{"formula": "orthorhombic LaY3Pd2", "sg": "Pmc2_1, no. 26", "xc": "r2SCAN", "450 nm reflectance [%]": 41, "550 nm reflectance [%]": 51, "633 nm reflectance [%]": 58, "650 nm reflectance [%]": 58}
{"formula": "monoclinic Ba2CuAgAu6", "sg": "C2/m, no. 12", "xc": "r2SCAN", "450 nm reflectance [%]": 45, "550 nm reflectance [%]": 53, "633 nm reflectance [%]": 56, "650 nm reflectance [%]": 55}
{"formula": "tetragonal Ta3RhIr2", "sg": "P4/mmm, no. 123", "xc": "r2SCAN", "450 nm reflectance [%]": 56, "550 nm reflectance [%]": 52, "633 nm reflectance [%]": 46, "650 nm reflectance [%]": 44}
{"formula": "hexagonal Zr3IrAl3Si2", "sg": "P-62m, no. 189", "xc": "r2SCAN", "450 nm reflectance [%]": 49, "550 nm reflectance [%]": 50, "633 nm reflectance [%]": 57, "650 nm reflectance [%]": 56}